Calculated properties

Task: estimate the BEEF-vdW result for Ti4CoGa3 [#25] (in the unit cell of Zr4CoGa3).
Answer: N(E) within ~0.2 eV of E_F 1.082 states/eV per atom